Within r2SCAN meta-GGA, VNb2CN2 in I4/mmm (on the lattice of TiNb2CN2) is found to have a density of states within about 0.2 eV of the Fermi energy of 0.512 states/eV per atom, a direction-averaged ω$_{p}$ of 6.872 eV, an intraband plasma frequency ω$_{p}$ (E ∥ ab) of 8.314 eV, a c-axis unscreened plasma energy of 1.855 eV, a ρ × λ (directional average) of 6.879 10⁻¹⁶ Ω m² and a bulk resistivity × MFP, basal plane of 4.714 10⁻¹⁶ Ω m².

Within PBEsol+D3(BJ), InGa$_{3}$PSb$_{3}$ in P3m1 (uniaxial [1-100] strain of -1%) is found to have a density of states within about 0.2 eV of the Fermi energy of 0.081 states/eV per atom.

VMoN$_{2}$ in P-3m1 was studied in DFT (PBEsol), where its density of states within about 0.2 eV of the Fermi energy equals 0.466 states/eV per atom, its average electron speed at the Fermi level equals 5.018 10⁵ m/s, its direction-averaged ω$_{p}$ equals 6.492 eV, its intraband plasma frequency ω$_{p}$ (E ∥ ab) equals 6.917 eV, its c-axis unscreened plasma energy equals 5.546 eV and its ρ × λ (directional average) equals 6.967 10⁻¹⁶ Ω m².

Within r2SCAN meta-GGA, Ba2Zn4Bi3P in C222 (-1.5% biaxial strain in the (001) plane) (remark: doubtful) is found to have a density of states within about 0.2 eV of the Fermi energy of 0.244 states/eV per atom and a total energy per atom referenced to zero strain of 4.244 meV atom⁻¹.

Within DFT-LDA, Ti$_{6}$AgSb$_{2}$ in P-62m is found to have a density of states within about 0.2 eV of the Fermi energy of 0.911 states/eV per atom.

Within WC, Ti$_{2}$AlC in R-3m is found to have a density of states within about 0.2 eV of the Fermi energy of 0.374 states/eV per atom and an average electron speed at the Fermi level of 3.953 10⁵ m/s.

Within DFT-LDA, TiN in P63/mmc (started as NiAs type) is found to have a density of states within about 0.2 eV of the Fermi energy of 0.447 states/eV per atom and an average electron speed at the Fermi level of 4.014 10⁵ m/s.

Within PBEsol+SOC, Na2MoBr6 in R-3 is found to have a density of states within about 0.2 eV of the Fermi energy of 0.598 states/eV per atom, a largest local spin magnetic moment μ$_{spin}$ of 1.686 Bohr magnetons and a magnitude of the largest atomic orbital magnetic moment of 0.151 Bohr magnetons.

Within DFT-LDA, CoAgSn$_{2}$ in P-3m1 is found to have a density of states within about 0.2 eV of the Fermi energy of 0.609 states/eV per atom and an average electron speed at the Fermi level of 5.608 10⁵ m/s.

Bi$_{2}$AsN in P4/mmm (using the Y$_{2}$AsN cell parameters) was studied in r2SCAN meta-GGA, where its density of states within about 0.2 eV of the Fermi energy equals 0.220 states/eV per atom and its average electron speed at the Fermi level equals 6.156 10⁵ m/s.

V$_{2}$Sn in I4/mmm was studied in MS-PBEl, where its density of states within about 0.2 eV of the Fermi energy equals 0.658 states/eV per atom and its average electron speed at the Fermi level equals 3.257 10⁵ m/s.

V$_{3}$Cu$_{2}$ in I4/mmm (at 4 gigapascals) was studied in AM05, where its density of states within about 0.2 eV of the Fermi energy equals 0.737 states/eV per atom.

HfMoSi2C4 in P3m1 (+2% biaxial strain in the (0001) plane, other dimensions held) was studied in DFT (PBEsol) (remark: doubtful: the average over energy may be far from the value at the Fermi level itself, and can even change the other way), where its density of states within about 0.2 eV of the Fermi energy equals 0.343 states/eV per atom.

RuRh2In in Fm-3m was studied in BLYP, where its density of states within about 0.2 eV of the Fermi energy equals 1.530 states/eV per atom, its average electron speed at the Fermi level equals 1.644 10⁵ m/s, its spin polarization P close to the Fermi level equals -53.62 % and its largest local spin magnetic moment μ$_{spin}$ equals 1.622 Bohr magnetons.

Within HSE12s, Au$_{2}$AgIn$_{2}$Sn in P-4m2 (-2.25% biaxial strain in (001), no Poisson relaxation) is found to have a density of states within about 0.2 eV of the Fermi energy of 0.279 states/eV per atom and an average in-plane stress (tensile positive) of -4.170 GPa.

SnPbGe$_{4}$ in Imm2 (under +4.5% shear between [010] and [100]) was studied in r²SCAN+SOC, where its density of states within about 0.2 eV of the Fermi energy equals 0.127 states/eV per atom.

Within HSE06 hybrid DFT, B11 TiAg in P4/nmm is found to have a density of states within about 0.2 eV of the Fermi energy of 0.303 states/eV per atom and an average electron speed at the Fermi level of 4.333 10⁵ m/s.

Co$_{4}$Si in I4/m (uniaxial [001] strain of -0.5%) was studied in DFT (PBEsol), where its density of states within about 0.2 eV of the Fermi energy equals 1.307 states/eV per atom, its spin polarization P close to the Fermi level equals -44.57 %, its largest local spin magnetic moment μ$_{spin}$ equals 1.081 Bohr magnetons, its total energy per atom referenced to zero strain equals 0.135 meV atom⁻¹ and its σ$_{uniaxial}$ (tensile > 0) equals -0.965 GPa.

Within vdW-DF-cx, Zr2SSeTe2 in P3m1 (+1% uniaxial strain along [11-20]) is found to have a density of states within about 0.2 eV of the Fermi energy of 0.210 states/eV per atom.

MnNi$_{5}$ in Cmmm was studied in HISS, where its density of states within about 0.2 eV of the Fermi energy equals 0.305 states/eV per atom, its spin polarization P close to the Fermi level equals -26.65 % and its largest local spin magnetic moment μ$_{spin}$ equals 4.307 Bohr magnetons.

Within HSE12s, Cu3Au-type MnNi$_{3}$ (+1.6% (001) biaxial strain) is found to have a density of states within about 0.2 eV of the Fermi energy of 0.353 states/eV per atom, a spin polarization P close to the Fermi level of -22.49 % and a largest local spin magnetic moment μ$_{spin}$ of 4.272 Bohr magnetons. Experiment gives unstrained MnNi3 (Pm-3m) an ordered moment of 3.15 μB (for Mn, atomically ordered alloy, approximate value).

Ta$_{2}$Mn in I4/mmm was studied in AM05, where its density of states within about 0.2 eV of the Fermi energy equals 0.396 states/eV per atom and its average electron speed at the Fermi level equals 6.111 10⁵ m/s.

Within DFT (PBEsol), TiRh$_{2}$Zn in Fm-3m is found to have a density of states within about 0.2 eV of the Fermi energy of 0.155 states/eV per atom, an average electron speed at the Fermi level of 4.530 10⁵ m/s, a direction-averaged ω$_{p}$ of 2.444 eV and a ρ × λ (directional average) of 43.52 10⁻¹⁶ Ω m².

BaCd$_{4}$La in F-43m (using the BaMg$_{4}$La cell parameters) was studied in HSE12, where its density of states within about 0.2 eV of the Fermi energy equals 0.608 states/eV per atom.

Within r2SCAN meta-GGA, Ti2InP in P63/mmc is found to have a density of states within about 0.2 eV of the Fermi energy of 0.453 states/eV per atom.

LuPd$_{4}$In in F-43m (using the LuCu$_{4}$In cell parameters) was studied in TASK, where its density of states within about 0.2 eV of the Fermi energy equals 0.434 states/eV per atom.

SrCdO2 in No. 123 (same cell size and shape as SrCuO2) was studied in SCAN, where its density of states within about 0.2 eV of the Fermi energy equals 0.145 states/eV per atom.

Within MS-PBEl, Sn$_{2}$AsS in R-3m (uniaxial [11-20] strain of -3.6%) is found to have a density of states within about 0.2 eV of the Fermi energy of 0.460 states/eV per atom and an average electron speed at the Fermi level of 7.259 10⁵ m/s.

Within HISS, HfNiCuSi$_{2}$ in I-4m2 is found to have a density of states within about 0.2 eV of the Fermi energy of 0.167 states/eV per atom.

V$_{4}$SnN$_{2}$Se in P-6m2 was studied in r2SCAN meta-GGA (remark: doubtful), where its density of states within about 0.2 eV of the Fermi energy equals 0.531 states/eV per atom and its largest local spin magnetic moment μ$_{spin}$ equals 1.419 Bohr magnetons.

Within r2SCAN meta-GGA, Al$_{2}$MoVN$_{4}$ in P3m1 is found to have a density of states within about 0.2 eV of the Fermi energy of 0.285 states/eV per atom.

HfMoGe$_{4}$ in C2/m was studied in r²SCAN+SOC, where its density of states within about 0.2 eV of the Fermi energy equals 0.288 states/eV per atom.